Calculated properties

At the DFT (r2SCAN) level, MgPt₄Ta₂Zn in R3̄m shows a ρ_calc of 15.99 g cm⁻³, a mean NN distance of 2.683 Å, an a-axis length of 4.502 Å, a lattice constant c of 21.86 Å and a mean distance d_avg of the 8 nearest atoms from the Ta site of 2.751 Å.
At the DFT (r2SCAN) level, Cu₂IrMo₄Rh in P4/mmm shows a ρ_calc of 11.84 g cm⁻³, a mean NN distance of 2.628 Å, an a-axis length of 3.716 Å, a lattice constant c of 8.185 Å and a mean distance d_avg of the 12 nearest atoms from the Cu site of 2.718 Å.
According to DFT (r2SCAN), BaRb₂S₄Zn₂ in P1̄ (25% unlike-species pairs, P1̄ ordering) has a ρ_calc of 3.551 g cm⁻³, a mean NN distance of 2.621 Å, an a-axis length of 8.075 Å, a lattice parameter b of 8.810 Å and a lattice constant c of 8.826 Å.
According to DFT (r2SCAN), Ag₅In₃ in C2/m (remark: doubtful: the cells may differ in a second way, such as a distortion that only some of them made, so their differences needn't come from the stated change) has a ρ_calc of 9.417 g cm⁻³, a mean NN distance of 2.901 Å, an a-axis length of 9.712 Å, a lattice parameter b of 3.331 Å, a lattice constant c of 9.914 Å and an angle β between the conventional lattice vectors a and c of 103.6 deg.
According to DFT (r2SCAN), AgAl₂Cu₂Rh₃ in Pmmm has a ρ_calc of 9.277 g cm⁻³, a mean NN distance of 2.552 Å, an a-axis length of 4.156 Å, a lattice parameter b of 4.254 Å, a lattice constant c of 6.051 Å and a mean distance d_avg of the 12 nearest atoms from the Rh site of 2.710 Å.
At the DFT (r2SCAN) level, IrRe₃ in Pm3̄m ((001) biaxial strain, ε = +2%) shows a ρ_calc of 21.04 g cm⁻³, a mean NN distance of 2.739 Å, a shortest Re nearest-neighbour distance of 2.739 Å, a maximum distance from Re to its first-shell neighbors of 2.794 Å and a lattice strain perpendicular to the (001) planes of -2.065 %.
According to hybrid DFT (HSE06), Ag₂CdSeSiTe₃ in Aem2 (42% unlike-species pairs, Cm ordering) has a ρ_calc of 5.628 g cm⁻³, a mean NN distance of 2.546 Å, an a-axis length of 8.702 Å, a lattice parameter b of 8.821 Å and a lattice constant c of 12.58 Å.
At the DFT (r2SCAN) level, AuIO₂Pb₂ in R3̄m shows a ρ_calc of 8.574 g cm⁻³, a mean NN distance of 2.395 Å, an a-axis length of 4.041 Å, a lattice constant c of 31.65 Å and a mean distance d_avg of the 3 nearest atoms from the Pb site of 2.438 Å.
According to DFT (r2SCAN), Cl₁₀CsLiSn₄ in I422 has a ρ_calc of 3.518 g cm⁻³, a mean NN distance of 2.721 Å, an a-axis length of 7.955 Å, a lattice constant c of 14.46 Å and a mean distance d_avg of the 10 nearest atoms from the Cs site of 3.541 Å.
At the DFT (r2SCAN) level, CuGe₄ in P3₁21 shows a ρ_calc of 6.536 g cm⁻³, a mean NN distance of 2.512 Å, an a-axis length of 6.142 Å, a lattice constant c of 8.260 Å and a mean distance d_avg of the 8 nearest atoms from the Cu site of 2.576 Å.
According to DFT-PBEsol, Co₂Fe₂Pd in C2/m has a ρ_calc of 9.496 g cm⁻³, a mean NN distance of 2.423 Å, an a-axis length of 9.189 Å, a lattice parameter b of 2.783 Å, a lattice constant c of 6.469 Å and an angle β between the conventional lattice vectors a and c of 134.7 deg.
According to DFT-PBEsol, IrNiPd₃ in Cm has a ρ_calc of 13.88 g cm⁻³, a mean NN distance of 2.640 Å, an a-axis length of 8.456 Å, a lattice parameter b of 3.787 Å, a lattice constant c of 5.997 Å and an angle β between the conventional lattice vectors a and c of 134.7 deg.
At the r2SCAN+rVV10 level, CSe₂ in P4₂/mnm shows a ρ_calc of 3.092 g cm⁻³, a mean NN distance of 1.691 Å, an a-axis length of 5.810 Å, a lattice constant c of 5.406 Å and an average first-shell bond length around the Se site of 1.691 Å.
According to r2SCAN+D3(BJ), MoW3Te8 in Cm has a ρ_calc of 8.867 g cm⁻³, a mean NN distance of 2.739 Å, an a-axis length of 12.56 Å, a lattice parameter b of 6.998 Å, a lattice constant c of 15.53 Å and an angle β between the conventional lattice vectors a and c of 113.8 deg.
According to DFT (r2SCAN), CoRuF6 in P312 has a ρ_calc of 4.809 g cm⁻³, a mean NN distance of 1.945 Å, an a-axis length of 4.848 Å, a lattice constant c of 4.649 Å and a mean distance d_avg of the 6 nearest atoms from the Co site of 1.981 Å.
At the HSE06+D3 level, SbPSe4 in P-1 shows a ρ_calc of 4.444 g cm⁻³, a mean NN distance of 2.371 Å, an a-axis length of 5.874 Å, a lattice parameter b of 7.997 Å, a lattice constant c of 8.302 Å and a mean distance d_avg of the 5 nearest atoms from the P site of 2.746 Å.
At the DFT-PBEsol level, AgCdLiSe₄Si in I4̄ shows a ρ_calc of 4.900 g cm⁻³, a mean NN distance of 2.403 Å, an a-axis length of 5.744 Å, a lattice constant c of 11.73 Å and a mean distance d_avg of the 4 nearest atoms from the Li site of 2.497 Å.
According to DFT (r2SCAN), Mo₄Ti in C2/m has a ρ_calc of 9.144 g cm⁻³, a mean NN distance of 2.695 Å, an a-axis length of 12.88 Å, a lattice parameter b of 4.433 Å, a lattice constant c of 2.773 Å and an angle β between the conventional lattice vectors a and c of 98.00 deg.
According to hybrid DFT (HSE06), GeP₂Zn in Aem2 has a ρ_calc of 4.119 g cm⁻³, a mean NN distance of 2.314 Å, an a-axis length of 7.731 Å, a lattice parameter b of 7.721 Å and a lattice constant c of 10.80 Å. Measurements on GeP2Zn (chalcopyrite, I-42d) find a density of 4.04 g/cm³ (298 K).
At the r2SCAN+D3(BJ) level, SSe₇Sn₂Ti₂ in P3m1 shows a ρ_calc of 5.409 g cm⁻³, a mean NN distance of 2.641 Å, an a-axis length of 3.607 Å, a lattice constant c of 25.01 Å and a mean distance d_avg of the 6 nearest atoms from the Sn site of 2.686 Å.
At the DFT (r2SCAN) level, Ag2Cu3PdSn2 in Pm shows a ρ_calc of 9.687 g cm⁻³, a mean NN distance of 2.718 Å, an a-axis length of 4.850 Å, a lattice parameter b of 4.515 Å, a lattice constant c of 5.873 Å and an angle β between the conventional lattice vectors a and c of 90.09 deg.
At the DFT (r2SCAN) level, BaMoSe₃ in Pm3̄m shows a ρ_calc of 6.101 g cm⁻³, a mean NN distance of 2.728 Å, an a-axis length of 5.039 Å and a mean distance d_avg of the 2 nearest atoms from the Se site of 2.520 Å.
At the DFT (r2SCAN) level, AlNi₄U in F4̄3m ((001) biaxial strain, ε = +3%) shows a ρ_calc of 10.24 g cm⁻³, a mean NN distance of 2.504 Å, a shortest Al nearest-neighbour distance of 2.748 Å, a maximum distance from Al to its first-shell neighbors of 2.977 Å and a lattice strain perpendicular to the (001) planes of -3.533 %.
According to DFT (r2SCAN), Cd₃Se₅Sn₃Te in P4mm has a ρ_calc of 6.417 g cm⁻³, a mean NN distance of 2.848 Å, an a-axis length of 4.192 Å, a lattice constant c of 17.91 Å and a mean distance d_avg of the 6 nearest atoms from the Cd site of 2.954 Å.
According to DFT (r2SCAN), S₂Sc₆Zn in P6̄ has a ρ_calc of 3.872 g cm⁻³ and a mean NN distance of 2.718 Å.
At the DFT-PBEsol level, VMnIrCo in Pmmm shows a ρ_calc of 12.45 g cm⁻³, a mean NN distance of 2.559 Å, an a-axis length of 3.614 Å, a lattice parameter b of 3.623 Å, a lattice constant c of 3.636 Å and a mean distance d_avg of the 12 nearest atoms from the Co site of 2.563 Å.
According to DFT (r2SCAN), AgAuZr₆ in Pm3̄ has a ρ_calc of 8.378 g cm⁻³, a mean NN distance of 2.831 Å, an a-axis length of 5.528 Å and a mean distance d_avg of the 14 nearest atoms from the Zr site of 3.212 Å.
At the DFT (r2SCAN) level, Co₇Sn in Fm3̄m shows a ρ_calc of 9.130 g cm⁻³, a mean NN distance of 2.575 Å, an a-axis length of 7.284 Å and a mean distance d_avg of the 12 nearest atoms from the Sn site of 2.575 Å.
At the DFT-PBEsol level, NbS₆TaV₂ in R3 shows a ρ_calc of 5.744 g cm⁻³, a mean NN distance of 2.361 Å, an a-axis length of 5.731 Å, a lattice constant c of 17.32 Å and a mean distance d_avg of the 4 nearest atoms from the S site of 2.406 Å.
At the DFT (r2SCAN) level, AgCa₂GaTe₄ in I4̄2m shows a ρ_calc of 4.268 g cm⁻³, a mean NN distance of 2.775 Å, an a-axis length of 6.638 Å, a lattice constant c of 13.57 Å and a mean distance d_avg of the 4 nearest atoms from the Ca site of 3.046 Å.
At the DFT (r2SCAN) level, TiWMoCo in Imm2 shows a ρ_calc of 10.87 g cm⁻³, a mean NN distance of 2.653 Å, an a-axis length of 3.124 Å, a lattice parameter b of 4.303 Å, a lattice constant c of 8.785 Å and a mean distance d_avg of the 14 nearest atoms from the W site of 2.855 Å.
At the hybrid DFT (HSE06) level, BaBiK in F4̄3m shows a ρ_calc of 4.362 g cm⁻³, a mean NN distance of 3.625 Å, an a-axis length of 8.372 Å and a mean distance d_avg of the 8 nearest atoms from the Bi site of 3.625 Å.